{"formula": "wurtzite AlN", "sg": "P6_3mc, No. 186", "case": "nearest-neighbor B(Al)–Hf(Al) pair, charge 0, spin 1/2, about C1 symmetry, nucleus: Al with 4 N at 1.89 to 1.90 Å, 5.33 Å from the atom with the most spin", "xc": "PBEsol on HSE06 geometries", "quadrupole coupling constant C_Q(²⁷Al) [MHz]": 1.37, "Voronoi spin population of the atom [electrons]": 0.013}